Formula  System  Method  Remark  Smallest bond length d(Si–N) [Å]  d_max(Si–N) [Å]  Bond length between surface Si and adsorbate C [Å]
bare (0001)-oriented β-Si3N4 surface  surface Si atom (bonded to 3 N, and to C of the adsorbate; 0.1 Å below the adsorbate-free surface's top heavy atom) beside reacted CH4 (split into CH3 (on Si) and H (on N)), adsorbed at an areal density of 0.67/nm²  r²SCAN+rVV10  the surface is metastable, as it has a lower form; other products may be lower  1.64  1.85  1.86